DFT results

Mo5Nb [Cmmm] by PBEsol => Θ_D (elastic) 447.8 K
Sr3STe2 [P-3m1] by PBEsol => Θ_D (elastic) 239.5 K
ordered In0.8Ga0.2Sb [Imm2] by PBEsol => Θ_D (elastic) 204.0 K
MnGaP2O8 [C2] by PBEsol => Θ_D (elastic) 380.1 K
ordered InSb0.75P0.25 [Cm] by BEEF-vdW => Θ_D (elastic) 196.7 K
GaNiZn [Amm2] by PBEsol => Θ_D (elastic) 380.6 K
GaNi4Sc [Cmmm] by HSE06 => Θ_D (elastic) 433.4 K
PSeZr [Immm] by PBEsol => Θ_D (elastic) 446.4 K